First-principles data

α-AuTi$_3$, (111)-oriented surface, 7.0 Å thin film; DFT (PBEsol); DOS near E$_F$ (about ±0.2 eV): 1.518 states/eV per atom
Cu3Au-type VIr$_3$, (111)-oriented surface, 6.6 Å thin film; DFT (PBEsol); DOS near E$_F$ (about ±0.2 eV): 1.013 states/eV per atom
Hf2Zr3N5 (space group Immm); DFT (PBE); DOS near E$_F$ (about ±0.2 eV): 0.289 states/eV per atom
TiClF (space group P6$_3$/mmc); DFT-LDA; DOS near E$_F$ (about ±0.2 eV): 0.753 states/eV per atom; spin polarisation in the vicinity of the Fermi level: 46.97 %; maximum site-projected spin moment: 0.460 Bohr magnetons
TiSSe (space group P3m1), sheet, 2 layers; revPBE; DOS near E$_F$ (about ±0.2 eV): 0.236 states/eV per atom
WTiC2 (space group R-3m), (11-20) surface, 7.6 Å film; DFT (PBEsol); DOS near E$_F$ (about ±0.2 eV): 0.510 states/eV per atom
Zr2N (space group P42/mnm), (001) surface, 8.2 Å film; vdW-DF-cx; DOS near E$_F$ (about ±0.2 eV): 0.955 states/eV per atom
Li$_4$Mg$_2$AuGa (space group R3m); WC; DOS near E$_F$ (about ±0.2 eV): 0.315 states/eV per atom
MoReS$_2$Se$_2$ (space group P2$_1$/m), free-standing 2D crystal, 2-layer; PBE+D3(BJ); DOS near E$_F$ (about ±0.2 eV): 0.442 states/eV per atom
ordered Hf$_{0.5}$Zr$_{0.5}$Si (space group Pmc2$_1$), (010)-oriented surface, 5.2 Å thin film; r2SCAN meta-GGA; DOS near E$_F$ (about ±0.2 eV): 0.921 states/eV per atom
IrInBi (space group F$\bar{4}$3m), (110)-oriented surface, 9.1 Å thin film; DFT-LDA; DOS near E$_F$ (about ±0.2 eV): 0.558 states/eV per atom
IrCu$_5$Al$_4$ (space group C2/m), (010)-oriented surface, 6.0 Å thin film; DFT (PBE); DOS near E$_F$ (about ±0.2 eV): 0.433 states/eV per atom
L10 NiCu (space group P4/mmm), (110) surface, 3.5 Å film; DFT (PBEsol); DOS near E$_F$ (about ±0.2 eV): 1.760 states/eV per atom; spin polarisation in the vicinity of the Fermi level: -73.27 %; maximum site-projected spin moment: 0.527 Bohr magnetons
AuPdSn$_2$ (space group P$\bar{3}$m1), (11$\bar{2}$0)-oriented surface, 8.5 Å thin film; DFT (PBEsol); DOS near E$_F$ (about ±0.2 eV): 0.545 states/eV per atom
LiSc$_2$Pt (space group Fm$\bar{3}$m), (110)-oriented surface, 9.2 Å thin film; r2SCAN meta-GGA; DOS near E$_F$ (about ±0.2 eV): 0.987 states/eV per atom
Ga$_2$GeTe (space group R3m); DFT-LDA; DOS near E$_F$ (about ±0.2 eV): 0.075 states/eV per atom
RuNi (space group R-3m), (10-10) surface, 6.1 Å film; DFT (PBE); DOS near E$_F$ (about ±0.2 eV): 1.843 states/eV per atom
SrCu$_2$Sb$_2$ (space group P4/nmm), (100)-oriented surface, 6.8 Å thin film; DFT (PBEsol); DOS near E$_F$ (about ±0.2 eV): 0.417 states/eV per atom
ordered Zr$_{0.6}$Ti$_{0.4}$N (space group C2/m), (100)-oriented surface, 14.2 Å thin film; DFT (PBEsol); DOS near E$_F$ (about ±0.2 eV): 0.463 states/eV per atom
ordered Sn$_{1.5}$Ge$_{0.5}$C (space group P3m1); DFT (PBEsol); DOS near E$_F$ (about ±0.2 eV): 0.255 states/eV per atom
TlPb (space group R$\bar{3}$m); AM05; DOS near E$_F$ (about ±0.2 eV): 0.427 states/eV per atom; mean Fermi velocity ⟨v$_F$⟩: 12.15 10⁵ m/s
Sn2Si2Ge3C (space group Cm), (010) surface, 5.8 Å film; DFT (PBEsol) (remark: doubtful); DOS near E$_F$ (about ±0.2 eV): 0.286 states/eV per atom
Rh (rhodium metal), slab cut parallel to the (311) plane, roughly 11 Å in thickness, outermost Rh sites occupied by Ru; DFT (PBE); DOS near E$_F$ (about ±0.2 eV): 1.553 states/eV per atom
L12 TaIr3 (space group Pm-3m), (111) surface, 4.5 Å film; r2SCAN meta-GGA; DOS near E$_F$ (about ±0.2 eV): 1.124 states/eV per atom